Calculated properties

Within RPBE//r²SCAN+rVV10, a neutral Zn atom on In's site in H-terminated InP(001)-(2×2) (1 H/dimer, cell area 1.39 nm²) (remark: r2SCAN+rVV10 missed its lab check; a carrier lies partly on the slab's underside) is found to have a segregation energy from the tenth atomic layer to the second atomic layer (negative if favourable) of -0.19 eV, a segregation energy from the tenth atomic layer to the fourth atomic layer (negative if favourable) of -0.21 eV, a segregation energy from the tenth atomic layer to the sixth atomic layer (negative if favourable) of -0.07 eV and a segregation energy from the tenth atomic layer to the eighth atomic layer (negative if favourable) of -0.04 eV. A neutral Ge atom on In's site in H-terminated InP(001)-(2×2) (1 H/dimer, cell area 1.39 nm²) was studied in rev-vdW-DF2//r²SCAN+rVV10 (remark: r2SCAN+rVV10 missed its lab check), where its segregation energy from the tenth atomic layer to the second atomic layer (negative if favourable) equals -0.30 eV, its segregation energy from the tenth atomic layer to the fourth atomic layer (negative if favourable) equals -0.29 eV, its segregation energy from the tenth atomic layer to the sixth atomic layer (negative if favourable) equals -0.06 eV and its segregation energy from the tenth atomic layer to the eighth atomic layer (negative if favourable) equals -0.02 eV.